First-principles data

Q: What does r2SCAN meta-GGA give for RbIBr6 in R-3m?
A: The hole effective mass mh* harmonically averaged over directions is 0.165 m₀ and the median energy of optical transitions is 1.426 eV.

Q: What does rMS-RPBEl give for PdO2F5 in P1?
A: The optical reflectivity at a wavelength of 589 nm is 17.28 %, the optical constant n at 589 nm is 1.936, the k (589 nm) is 0.862, the optical constant n at 193 nm is 0.326 and the k (193 nm) is 1.564.

Q: What does MS2 give for MgCa4SrSe6 in C2/m?
A: The computed energy gap is 2.62 eV.

Task: estimate the DFT-LDA result for CoTaZrSi2 in I-4m2.
Answer: DOS within ~0.2 eV of EF 0.887 states/eV per atom, degree of spin polarisation around EF -0.72 % and highest spin moment of any atom 0.846 μB

Q: What does MACE-MPA-0+D3(BJ) (machine-learned potential) give for W3S2Se2Te2 in P3m1 (under biaxial strain of -1% in the (0001) plane)?
A: The atomic volume is 21.0 Å3/atom.

Task: estimate the SevenNet-l3i5 (machine-learned potential) result for AlSc3Cd2O8 in R-3m.
Answer: Hill shear modulus 55.10 GPa, E_VRH 146.4 GPa, elastic stiffness coefficient c11 240.8 GPa, elastic stiffness coefficient c12 116.2 GPa, elastic stiffness coefficient c13 88.37 GPa and elastic stiffness coefficient c33 219.1 GPa

Q: What does rev-vdW-DF2 give for CuNb2Se6 in C2/m?
A: The formation energy from the elements is -0.61 eV/atom.

Q: What does HSE06 hybrid DFT give for CoCa3O in Pm-3m (remark: doubtful)?
A: The bulk modulus B0 is 48 GPa.